First-principles data

With r²SCAN, we obtain for SbAlPAs (R3m) a near-Fermi-level density of states (DOS, window half-width ≈ 0.2 eV) of 0.351 states/eV per atom.
With r²SCAN, we obtain for C15 Mn₂Zr (↑↓↑↓ spin stacking of (001) planes) a near-Fermi-level density of states (DOS, window half-width ≈ 0.2 eV) of 0.865 states/eV per atom and a maximum local spin moment of 2.636 Bohr magnetons.
Calculations on copper (Fm3̄m) with r²SCAN yield a near-Fermi-level density of states (DOS, window half-width ≈ 0.2 eV) of 0.284 states/eV per atom and a total-energy difference E − E_P63/mmc of -3.86 meV per atom.
Calculations on TiTaN2 (P-6m2) with WC yield a near-Fermi-level density of states (DOS, window half-width ≈ 0.2 eV) of 0.428 states/eV per atom and a mean magnitude of the group velocity on the Fermi surface of 3.941 10⁵ m/s.
Calculations on T′-lanthanum cuprate (+1.5% uniaxial deformation along [100]) with PBE (remark: doubtful) yield a near-Fermi-level density of states (DOS, window half-width ≈ 0.2 eV) of 0.124 states/eV per atom.
With BLYP, we obtain for Al₂CuRh (P4mm) a near-Fermi-level density of states (DOS, window half-width ≈ 0.2 eV) of 0.463 states/eV per atom and a mean magnitude of the group velocity on the Fermi surface of 4.808 10⁵ m/s.
With PBEsol+SOC, we obtain for CuGaRbAs₂ (P4̄m2) (remark: doubtful) a near-Fermi-level density of states (DOS, window half-width ≈ 0.2 eV) of 0.201 states/eV per atom.
With LDA, we obtain for VTiO₄ (I4̄m2) ((001) biaxial strain, ε_∥ = +3.6%, ε_⊥ = 0) a near-Fermi-level density of states (DOS, window half-width ≈ 0.2 eV) of 0.586 states/eV per atom, a near-E_F spin polarization of 84.82 %, a maximum local spin moment of 0.642 Bohr magnetons, an energy difference ΔE with respect to the unstrained lattice of 44.19 meV per atom and a mean in-plane stress σ_∥ (positive = tensile) of 16.61 GPa.
Calculations on rocksalt tantalum monocarbide with PBE yield a near-Fermi-level density of states (DOS, window half-width ≈ 0.2 eV) of 0.323 states/eV per atom and a mean magnitude of the group velocity on the Fermi surface of 9.432 10⁵ m/s.
With LDA, we obtain for WTiZrSi₆ (P2) a near-Fermi-level density of states (DOS, window half-width ≈ 0.2 eV) of 0.258 states/eV per atom.
Calculations on WZrC (P3m1) ((112̄0) biaxial strain, ε_∥ = -2.25%, ε_⊥ = 0) with MS2 yield a near-Fermi-level density of states (DOS, window half-width ≈ 0.2 eV) of 0.481 states/eV per atom and a mean magnitude of the group velocity on the Fermi surface of 2.286 10⁵ m/s.
Calculations on Cr₂FeSe₄ (C2/m) ((010) plane strained biaxially by -1.5%) with r²SCAN yield a near-Fermi-level density of states (DOS, window half-width ≈ 0.2 eV) of 0.833 states/eV per atom, an energy difference ΔE with respect to the unstrained lattice of 4.909 meV per atom and a mean in-plane stress σ_∥ (positive = tensile) of -3.281 GPa.